## TiRhCu (space group C2/c)
DFT (r2SCAN) results
main component Vzz of the EFG tensor at Cu: 2.68 ×10²¹ V/m²
asymmetry parameter of the electric field gradient at Cu: 0.73
magnitude of CQ(Cu): 14.3 MHz
Cu NQR frequency ν_NQR (highest line): 7.74 MHz

## Sc2Ag (space group I4/mmm)
DFT (r2SCAN) results
R(450 nm): 44 %
R(550 nm): 54 %
R(633 nm): 51 %
R(650 nm): 51 %

## C16H19ClO2S (space group P-1)
r²SCAN+rVV10 results
magnitude of CQ(Cl): 68.9 MHz
Cl NQR frequency ν_NQR (highest line): 34.5 MHz

## α-Rb2Te (space group Pnma)
r²SCAN+rVV10 results
average volume of rubidium atoms by Bader partitioning: 33.2 Å³
average volume of tellurium atoms by Bader partitioning: 68.5 Å³

## HfRhAu2 (space group P4/nmm)
DFT (r2SCAN) results
color coordinate L*: 74
CIE a*: -1
colour coordinate b*: -5
CIELAB chroma: 5

## Li3LuI6 (space group C2)
r²SCAN+rVV10 shifted to the HSE06 gap results
energy at which direct absorption first reaches 1 per micrometre: 4.62 eV
calculated onset energy in excess of the band gap Eg: 0.28 eV
energy at which direct absorption first reaches 10 per micrometre: 4.78 eV
direct absorption coefficient at 589 nm: 0.00 per μm
maximum theoretical PV efficiency for a 0.5-micrometer-thick absorber (direct absorption only): 0.0 %

## Cs4IO5 (space group I4)
r²SCAN+rVV10 results
electron effective mass m*: 1.20 mₑ

## CuRhF5 (space group C2/c)
r²SCAN+rVV10 shifted to the HSE06 gap results
energy at which direct absorption first reaches 1 per micrometre: 3.45 eV
calculated onset energy in excess of the band gap Eg: 0.10 eV
energy at which direct absorption first reaches 10 per micrometre: 3.83 eV
direct absorption coefficient at 589 nm: 0.00 per μm
maximum theoretical PV efficiency for a 0.5-micrometer-thick absorber (direct absorption only): 1.5 %

## BaSrZn (space group I4mm)
DFT (r2SCAN) results
interband part of Im ε(ω) at a photon energy of 3 eV: 4.3
interband part of Im ε(ω) at a photon energy of 5 eV: 3.3

## Zr2Ag4Zn3 (space group Fmmm)
DFT (r2SCAN) results
Zr 4d PDOS per atom integrated over occupied states: 3.4
EF-referenced center of mass of the occupied Zr 4d partial DOS: -1.91 eV
Ag 4d PDOS per atom integrated over occupied states: 9.8
EF-referenced center of mass of the occupied Ag 4d partial DOS: -5.27 eV
Zn 3d PDOS per atom integrated over occupied states: 10
EF-referenced center of mass of the occupied Zn 3d partial DOS: -7.54 eV

## Y3IrC4 (space group Immm)
DFT (r2SCAN) results
Re εr at 633 nm wavelength: 8.0
optical dielectric constant (imaginary part, 633 nm): 9.6

## Sr2Ni9Ga (space group Cmmm)
DFT (r2SCAN) results
formation energy per atom: -0.07 eV/atom